We ran DFT (r2SCAN) on V₅Mo₃ intermetallic (space group #123) (+2.4% uniaxial strain parallel to [001]) and found that its average lateral strain is -0.757 %.